Simulation summary

| compound | space group | system | functional | result | expt. |
|---|---|---|---|---|---|
| Cs2KSbBr6 | Fm-3m, #225 | - | r2SCAN+rVV10 | formation energy from the elements -1.50 eV/atom | - |
| Ca3Ta2O8 | I41/a, #88 | (1 2 1)-oriented surface | r²SCAN | IP 5.88 eV | - |
| Si2ON2 | Cmc21 | - | r2SCAN+rVV10 | formation energy from the elements -1.87 eV/atom | formation enthalpy = -925 kJ/mol, or -1.917 eV/atom (sinoite, 298.15 K) |
| In3GaSb4 | P-43m | - | r2SCAN+rVV10 | elongation of the Wulff shape 1; flatness of the equilibrium crystal habit 1; fractional area of the dominant set of symmetry-equivalent faces on the Wulff polyhedron 85 %; mean specific surface energy of the Wulff polyhedron 0.583 J m⁻²; E_f of a 5 nm nanoparticle -0.035 eV/atom; Wulff shape sphericity Ψ 0.93 | - |